Computed values

At the DFT-r2SCAN level, Be2 C1 Ni2 Y1 [I4/mmm] shows a density of 5.36 g/cm³, an energy above competing phases of 220 meV/atom, a cohesive energy of 5.01 eV/atom and a states at Fermi level of 0.32 per eV per atom.
According to DFT-r2SCAN, Cd2 Ga1 I3 Te2 [P3m1] has a net magnetic moment of 0.00 μB per atom.
At the DFT-r2SCAN level, YSi [Pnma] shows a formation energy of -0.78 eV per atom. In experiments on YSi (Cmcm), the formation enthalpy is -135 kJ/mol (298 K).
At the r2SCAN+D4 level, Lu2Cu2Se3S [P21/m] shows a volume of 21.5 Å³ per atom.
At the DFT-r2SCAN level, La1 O6 Ta1 Th1 [P321] (remark: without LO-TO splitting) shows a highest zone-center phonon frequency of 748 cm⁻¹.
According to DFT-HSE06, Ra3 S1 Se3 Sn1 [Cmc2_1] has a theoretical least direct gap of 2.65 eV.
According to DFT-PBE, Li1 Rh1 S1 Se1 [P3m1] has a formation energy of -0.77 eV per atom.
According to DFT-r2SCAN, As1 Cs1 Ga1 Ge5 Te1 [Amm2] has a net magnetic moment of 0.00 μB per atom.